DFT results

RPBE predicts that Sc at the Cu(111)/TiN(111) coincidence interface with N-terminated TiN (one solute atom per 0.66 nm², matched at 4:3 surface cells, rotated by 30°, TiN strained by -2.4% and -2.4%) (remark: the same calculation in r2SCAN missed its lab check; an idealized interface, with no sites tried inside the TiN; the two sides sheared, so it depends on the coverage) has a solute-induced change in the work of separation per solute atom in the Rice-Wang model, solute on the TiN side after fracture (negative = embrittling) of -1.10 eV.
PBEsol predicts that interstitial O at the Σ9 (221)[1-10] symmetric tilt grain boundary in fluorite CoSi2 (one solute atom per 1.27 nm²) (remark: not checked against measurements) has a Rice-Wang ΔW_sep per solute, no solute migration to a better surface site after cleavage (< 0 embrittling) of -1.38 eV.
r2SCAN predicts that CoSi2(111)/bcc Ta(110) coincidence interface with Si-terminated CoSi2, Sb on a Si site (one solute atom per 1.22 nm², matched at 5:8 surface cells, rotated by 24.7°, Ta strained by 0.5% and -1.5%) (remark: this method missed its lab check; an idealized interface, with no sites tried inside the Ta; the conductor would break within itself first) has a solute-induced change in the work of separation per solute atom in the Rice-Wang model, solute on the CoSi2 side after fracture (negative = embrittling) of -2.47 eV and a ΔW_sep/A, solute on the CoSi2 fracture surface of -0.32 J/m^2.
PBEsol gives Si on the Ta site at the (10-11) twin boundary in WC-type TaN (one solute atom per 0.90 nm²) (remark: not checked against measurements) a Rice-Wang ΔW_sep per solute, no solute migration to a better surface site after cleavage (< 0 embrittling) of -1.99 eV.
RPBE predicts that Rh at the Σ19 (116)[1-10] STGB in bcc Mo (one solute atom per 0.61 nm²) (remark: only its sign in r2SCAN was checked against measurements) has a Rice-Wang change in cleavage work per impurity atom (negative when embrittling), impurity at its minimum-energy site on either cleaved surface of -0.18 eV.
RPBE predicts that Ti substituting for Cu at the coincidence interface of Al-terminated θ-CuAl2(001) with TiN(001) (one solute atom per 0.72 nm², matched at 1:4 surface cells, rotated by 0°, TiN strained by 0.3% and 0.3%) (remark: the same calculation in r2SCAN missed its lab check; an idealized interface, with no sites tried inside the TiN; may depend strongly on the coverage) has a solute-induced change in the work of separation per solute atom in the Rice-Wang model, solute on the CuAl2 side after fracture (negative = embrittling) of 0.15 eV.
RPBE gives Sn at the bcc W Σ5 (310)[001] symmetric tilt GB (one solute atom per 0.79 nm²) (remark: only its sign in r2SCAN was checked against measurements) a Rice-Wang change in cleavage work per impurity atom (negative when embrittling), impurity at its minimum-energy site on either cleaved surface of -2.84 eV.
PBEsol predicts that Sn at the coincidence interface of Mo(110) with Ta-terminated WC-type TaN(0001) (one solute atom per 1.05 nm², matched at 15:14 surface cells, rotated by 0.4°, TaN strained by 1.4% and -0.7%) (remark: the same calculation in r2SCAN missed its lab check; an idealized interface, with no sites tried inside the TaN) has a solute-induced change in the work of separation per solute atom in the Rice-Wang model, solute on the TaN side after fracture (negative = embrittling) of -1.19 eV.
r2SCAN predicts that interstitial O at the coincidence interface of Al-terminated θ-CuAl2(001) with Ta-terminated WC-type TaN(0001) (one solute atom per 1.08 nm², matched at 3:15 surface cells, rotated by 15°, TaN strained by 0.1% and -3.7%) (remark: this method missed its lab check; an idealized interface, with no sites tried inside the TaN; the host has moments that may be an artifact; the conductor would break within itself first; the fracture surfaces are metastable) has a solute-induced change in the work of separation per solute atom in the Rice-Wang model, solute on the CuAl2 side after fracture (negative = embrittling) of -0.06 eV and a ΔW_sep/A, solute on the CuAl2 fracture surface of -0.01 J/m^2.
rev-vdW-DF2 predicts that Ti substituting for Co at the coincidence interface of Si-terminated CoSi2(111) with two sheets of graphene (one solute atom per 1.10 nm², matched at 3:7 surface cells, rotated by 10.9°, graphene strained by 0.1% and 0.1%) (remark: the same calculation in r2SCAN missed its lab check; an idealized interface, with no sites tried inside the graphene; a lower, rearranged form isn't counted) has a solute-induced change in the work of separation per solute atom in the Rice-Wang model, solute on the CoSi2 side after fracture (negative = embrittling) of -0.13 eV.
RPBE gives Cl on a Si site at the Si-terminated NiSi2(111)/O-terminated α-quartz SiO2(0001) coincidence interface (one solute atom per 0.88 nm², matched at 7:4 surface cells, rotated by 19.1°, SiO2 strained by 2.4% and 2.4%) (remark: the same calculation in r2SCAN missed its lab check; an idealized interface, with no sites tried inside the SiO2; the partner has distorted; the conductor would break within itself first; the bare oxygen-rich face may have a lower form) a solute-induced change in the work of separation per solute atom in the Rice-Wang model, solute on the NiSi2 side after fracture (negative = embrittling) of -1.61 eV.
RPBE gives Sn at the Ru(0001)/Ta-terminated WC-type TaN(0001) coincidence interface (one solute atom per 1.01 nm², matched at 16:13 surface cells, rotated by 13.9°, TaN strained by 2.2% and 2.2%) (remark: the same calculation in r2SCAN missed its lab check; an idealized interface, with no sites tried inside the TaN; the conductor would break within itself first) a change in ideal work of separation per segregant atom, Rice-Wang thermodynamic model, segregant on the Ru fracture surface (negative if embrittling) of -1.95 eV.
r2SCAN gives Ar impurity at the Σ5 (310)[001] symmetric tilt grain boundary in face-centered cubic Cu (one solute atom per 0.81 nm²) (remark: only its sign was checked against measurements) a Rice-Wang change in cleavage work per impurity atom (negative when embrittling), impurity at its minimum-energy site on either cleaved surface of -4.35 eV and a Δ(2γ_int), solute at its most stable site on either fracture surface of -0.86 J/m^2.
PBEsol gives Cu at the fcc Ir Σ9 (114)[1-10] symmetric tilt GB (one solute atom per 1.25 nm²) (remark: only its sign in r2SCAN was checked against measurements; the parted cell's thin grains changed as it relaxed) a Rice-Wang ΔW_sep per solute, no solute migration to a better surface site after cleavage (< 0 embrittling) of -0.36 eV.
PBEsol predicts that Na segregated to the coincidence interface between Mo(001) and TiN(001) (one solute atom per 0.79 nm², matched at 8:9 surface cells, rotated by 45°, TiN strained by -0.7% and -0.7%) (remark: the same calculation in r2SCAN missed its lab check; an idealized interface, with no sites tried inside the TiN) has a solute-induced change in the work of separation per solute atom in the Rice-Wang model, solute on the TiN side after fracture (negative = embrittling) of -1.06 eV.
RPBE+D4 predicts that P substituting for Si at the coincidence interface of Pnma NiSi(010) with two sheets of graphene (one solute atom per 1.13 nm², matched at 4:21 surface cells, rotated by 12.6°, graphene strained by 2.4% and 1%) (remark: the same calculation in r2SCAN missed its lab check; an idealized interface, with no sites tried inside the graphene) has a solute-induced change in the work of separation per solute atom in the Rice-Wang model, solute on the NiSi side after fracture (negative = embrittling) of 0.03 eV.
r2SCAN predicts that O interstitial at the (111) twin boundary in MnP-type NiSi (one solute atom per 1.14 nm²) (remark: not checked against measurements; the cut leaves faces that lie above the crystal's plain ones) has a Rice-Wang ΔW_sep per solute, no solute migration to a better surface site after cleavage (< 0 embrittling) of -1.16 eV, a Δ(2γ_int), solute left at its as-cleaved site of -0.16 J/m^2 and a free-surface segregation energy from its most stable form, which pushes one Ni off its site into an interstice, in bulk NiSi (negative if bound) (solute left where the cleavage finds it) of -3.13 eV.
RPBE predicts that WSi2 (C11b) (211) twin boundary with Sn on Si sites (one solute atom per 0.85 nm²) (remark: not checked against measurements) has a Rice-Wang ΔW_sep per solute, no solute migration to a better surface site after cleavage (< 0 embrittling) of -0.60 eV.
PBEsol predicts that Co substituting for Si at the (101) twin boundary in C54 TiSi2 (one solute atom per 0.80 nm², with a the shortest axis and c the longest) (remark: not checked against measurements) has a Rice-Wang ΔW_sep per solute, no solute migration to a better surface site after cleavage (< 0 embrittling) of -0.63 eV.
r2SCAN predicts that interfacial Fe in Mo(110)/bcc Ta(110) matched in a coincidence cell (one solute atom per 0.63 nm², matched at 9:8 surface cells, rotated by 19.5°, Ta strained by 1.1% and 1.1%) (remark: this method missed its lab check; an idealized interface, with no sites tried inside the Ta; an atom of the conductor has entered the other material) has a change in ideal work of separation per segregant atom, Rice-Wang thermodynamic model, segregant on the Ta fracture surface (negative if embrittling) of -0.69 eV and a ΔW_sep per unit area, solute staying with the Ta slab on separation of -0.18 J/m^2.
RPBE predicts that solute Ni at the coherent Rh(111)/Ru(0001) heterointerface (one solute atom per 0.75 nm², matched at 1:1 surface cells, rotated by 0°, Ru strained by -0.6% and -0.6%) (remark: the same calculation in r2SCAN missed its lab check; an idealized interface, with no sites tried inside the Ru; the conductor would break within itself first) has a change in ideal work of separation per segregant atom, Rice-Wang thermodynamic model, segregant on the Ru fracture surface (negative if embrittling) of 0.36 eV.
PBEsol predicts that P substituting for Si at the coincidence interface of C54 TiSi2(001) with Ta-terminated WC-type TaN(0001) (one solute atom per 1.38 nm², matched at 7:19 surface cells, rotated by 4.2°, TaN strained by -1.2% and -1.8%, with a the shortest axis and c the longest) (remark: the same calculation in r2SCAN missed its lab check; an idealized interface, with no sites tried inside the TaN; the conductor would break within itself first) has a solute-induced change in the work of separation per solute atom in the Rice-Wang model, solute on the TaN side after fracture (negative = embrittling) of -0.33 eV.
PBEsol predicts that interfacial B in the Rh(111)/Si3N4(0001) coincidence interface (beta polymorph of Si3N4) (one solute atom per 1.56 nm², matched at 25:3 surface cells, rotated by 30°, Si3N4 strained by 2% and 2%) (remark: the same calculation in r2SCAN missed its lab check; an idealized interface, with no sites tried inside the Si3N4; the fracture surfaces are metastable; includes a transfer of charge that parted faces wouldn't have) has a solute-induced change in the work of separation per solute atom in the Rice-Wang model, solute on the Si3N4 side after fracture (negative = embrittling) of 0.33 eV.
RPBE gives Ru replacing Sc at the coincidence interface of Al3Sc(111) with O-terminated α-quartz SiO2(0001) (one solute atom per 0.87 nm², matched at 3:4 surface cells, rotated by 30°, SiO2 strained by 1.7% and 1.7%) (remark: the same calculation in r2SCAN missed its lab check; an idealized interface, with no sites tried inside the SiO2; the partner has distorted; a lower structure may exist; the conductor would break within itself first; the fracture surfaces are metastable; the bare oxygen-rich face may have a lower form) a solute-induced change in the work of separation per solute atom in the Rice-Wang model, solute on the Al3Sc side after fracture (negative = embrittling) of -0.55 eV.
RPBE predicts that H segregated to the coincidence interface between W(001) and TiN(001) (one solute atom per 0.80 nm², matched at 8:9 surface cells, rotated by 45°, TiN strained by -0.2% and -0.2%) (remark: the same calculation in r2SCAN missed its lab check; an idealized interface, with no sites tried inside the TiN) has a change in ideal work of separation per segregant atom, Rice-Wang thermodynamic model, segregant on the W fracture surface (negative if embrittling) of -0.72 eV.
PBEsol predicts that Ru at the Rh(111)‖3C-SiC(111) coincidence interface, SiC being Si-terminated (one solute atom per 0.75 nm², matched at 4:3 surface cells, rotated by 30°, SiC strained by 0.7% and 0.7%) (remark: the same calculation in r2SCAN missed its lab check; an idealized interface, with no sites tried inside the SiC; the conductor would break within itself first; includes a transfer of charge that parted faces wouldn't have) has a solute-induced change in the work of separation per solute atom in the Rice-Wang model, solute on the SiC side after fracture (negative = embrittling) of 0.16 eV.
r2SCAN gives Si at the Ir(111)/α-Al2O3(0001) coincidence interface with Al-terminated α-Al2O3 (one solute atom per 0.77 nm², matched at 3:1 surface cells, rotated by 30°, Al2O3 strained by -1.1% and -1.1%) (remark: this method missed its lab check; an idealized interface, with no sites tried inside the Al2O3; the cell's two interfaces act on each other across the thin layer) a change in ideal work of separation per segregant atom, Rice-Wang thermodynamic model, segregant on the Ir fracture surface (negative if embrittling) of 0.58 eV and a ΔW_sep per unit area, solute staying with the Ir slab on separation of 0.12 J/m^2.
PBEsol gives Ga at the coincidence interface of Cu(111) with Ta-terminated trigonal Ta2N(0001) (one solute atom per 0.72 nm², matched at 13:9 surface cells, rotated by 13.9°, Ta2N strained by -1.2% and -1.2%) (remark: the same calculation in r2SCAN missed its lab check; an idealized interface, with no sites tried inside the Ta2N; the conductor would break within itself first) a change in ideal work of separation per segregant atom, Rice-Wang thermodynamic model, segregant on the Cu fracture surface (negative if embrittling) of -0.32 eV.
PBEsol gives MoSi2 (C11b) (211) twin boundary with Ru on Si sites (one solute atom per 0.85 nm²) (remark: not checked against measurements) a Rice-Wang change in cleavage work per impurity atom (negative when embrittling), impurity at its minimum-energy site on either cleaved surface of -0.16 eV.
r2SCAN predicts that Cl substituting for Si at the coincidence interface of tetragonal MoSi2(110) with N-terminated WC-type TaN(0001) (one solute atom per 0.71 nm², matched at 4:9 surface cells, rotated by 0.1°, TaN strained by 2.8% and 2.5%) (remark: this method missed its lab check; an idealized interface, with no sites tried inside the TaN; the fracture surfaces are metastable; the host has moments that may be an artifact) has a solute-induced change in the work of separation per solute atom in the Rice-Wang model, solute on the MoSi2 side after fracture (negative = embrittling) of -4.44 eV and a ΔW_sep/A, solute on the MoSi2 fracture surface of -1.00 J/m^2.
PBEsol gives Cu_Al at the NiAl(110)//Ru(0001) CSL interface (one solute atom per 0.93 nm², matched at 8:15 surface cells, rotated by 30°, Ru strained by -0.2% and -2.2%) (remark: the same calculation in r2SCAN missed its lab check; an idealized interface, with no sites tried inside the Ru; the conductor would break within itself first) a solute-induced change in the work of separation per solute atom in the Rice-Wang model, solute on the NiAl side after fracture (negative = embrittling) of 0.23 eV.
PBEsol predicts that Zr at the fcc Rh Σ9 (221)[1-10] symmetric tilt GB (one solute atom per 0.87 nm²) (remark: only its sign in r2SCAN was checked against measurements) has a Rice-Wang ΔW_sep per solute, no solute migration to a better surface site after cleavage (< 0 embrittling) of -0.05 eV.